Q: What does HSE give for Li3SbSe4 (space group I-42m)?
A: The magnetic moment is 0.00 μB/atom.

Q: What does GGA-PBEsol give for CaCdF6Hg2 (space group P4/nmm)?
A: The magnetic moment is 0.00 μB/atom.

Task: estimate the r²SCAN result for LuFe2Ga8 (space group I4/mmm).
Answer: magnetic moment 0.00 μB/atom

Task: estimate the r²SCAN+U result for RaFeF5 (space group P21).
Answer: magnetic moment 0.00 μB/atom

Q: What does vdW-DF-cx give for Bi2ILuO4 (space group P4/mmm)?
A: The magnetic moment is 0.00 μB/atom.

Q: What does rev-vdW-DF2 give for dicesium selenide (space group Fm-3m)?
A: The magnetic moment is 0.00 μB/atom.

Q: What does r²SCAN+U give for Fe3O6Ti (space group P-1)?
A: The magnetic moment is 0.40 μB/atom.

Task: estimate the r²SCAN+U result for Co5K2O9 (space group C2/m).
Answer: magnetic moment 0.00 μB/atom

Task: estimate the r²SCAN result for double perovskite Ba2YSbO6 (space group Fm-3m).
Answer: magnetic moment 0.00 μB/atom

Q: What does HSE06+D3 give for Pt2GeS6 (space group P-31m)?
A: The magnetic moment is 0.00 μB/atom.

Task: estimate the r²SCAN+D4 result for Ge(PO4)(OH) (space group Cc).
Answer: magnetic moment 0.00 μB/atom

Q: What does r²SCAN give for Cl6Cs2GdRb (space group Fm-3m)?
A: The magnetic moment is 0.70 μB/atom.

Q: What does r²SCAN give for Cl8MgNa6 (space group Fm-3m)?
A: The magnetic moment is 0.00 μB/atom.

Task: estimate the GGA-PBE result for GeKLaS4 (space group P21).
Answer: magnetic moment 0.00 μB/atom

Q: What does r²SCAN+rVV10 give for Br6Mg2Sr (space group P-31m)?
A: The magnetic moment is 0.00 μB/atom.

Task: estimate the GGA-PBE result for ClCr2CuS3 (space group R-3m).
Answer: magnetic moment 0.00 μB/atom
When ClCr2CuS3 (spinel, Fd-3m) is measured, the saturation moment per atom is 0.734 μB.

Task: estimate the r²SCAN result for Gd3Pd7P4 (space group C2/m) (remark: the magnetic order is undecided).
Answer: magnetic moment 0.00 μB/atom

Task: estimate the r²SCAN result for Cs2P4SiZn3 (space group C222).
Answer: magnetic moment 0.00 μB/atom

Q: What does r²SCAN give for GaGe3Zr5 (space group Cmcm)?
A: The magnetic moment is 0.00 μB/atom.

Q: What does r²SCAN give for GdRuAl4 (space group Cmcm)?
A: The magnetic moment is 0.00 μB/atom.

Q: What does GGA-PBE give for Rb2KYF6 (space group Fm-3m)?
A: The magnetic moment is 0.00 μB/atom.

Task: estimate the r²SCAN+D4 result for GeICl (space group P3m1).
Answer: magnetic moment 0.00 μB/atom

Task: estimate the r²SCAN+rVV10 result for Br2ClRb (space group P4mm).
Answer: magnetic moment 0.00 μB/atom

Q: What does r²SCAN give for Br2LiY (space group P63/mmc)?
A: The magnetic moment is 0.00 μB/atom.